Simulation summary

formula; system; method; remark; energy relative to the mean of the two neighbouring charge states (positive if this form is never stable) [eV]
a-InGaZnO4 cooled at a rate of 270 × 10¹² K/s; "O vacancy (charge +1; the missing O was bonded to 2 In, 1 Ga and 1 Zn; nearest metals Ga at 1.9 Å, Zn at 2.0 Å, In at 2.2 Å, In at 2.3 Å and Ga at 3.7 Å)"; hybrid DFT (HSE06); "not checked against measurements; a learned potential made the glass; it may ionize in a larger cell"; 0.85
In-Ga-Zn oxide (amorphous, 1:3:6 metal atomic ratio); "O vacancy (charge +1; the missing O was bonded to 1 In, 1 Ga and 2 Zn; nearest metals Ga at 1.8 Å, In at 2.0 Å, Zn at 2.1 Å, Zn at 2.1 Å and Zn at 3.5 Å)"; hybrid DFT (HSE06); "not checked against measurements; a learned potential made the glass"; 0.75